{"formula": "delafossite silver indium oxide", "sg": "R3̄m", "case": "+1.5% isotropic strain within the (0001) plane", "xc": "CHGNet 0.3.0 (machine-learned potential)", "E_strain [meV/atom]": 3.406, "mean in-plane normal stress in the tension-positive convention [GPa]": 2.189}
{"formula": "trigonal CaZn₂Sb₂", "sg": "P3̄m1", "case": "-1% isotropic strain within the (0001) plane", "xc": "r2SCAN+D4", "E_strain [meV/atom]": 1.986, "mean in-plane normal stress in the tension-positive convention [GPa]": -1.286}
{"formula": "zinc blende aluminum arsenide", "sg": "F4̄3m", "case": "+1.5% strain applied along the [111] axis", "xc": "DFT (PBE)", "E_strain [meV/atom]": 2.014, "stress along the uniaxial loading direction (positive for tension) [GPa]": 1.831}
{"formula": "NaNO2", "sg": "Imm2", "case": "+0.5% biaxial strain in the (010) plane", "xc": "r2SCAN meta-GGA", "E_strain [meV/atom]": -0.043, "mean in-plane normal stress in the tension-positive convention [GPa]": 0.265}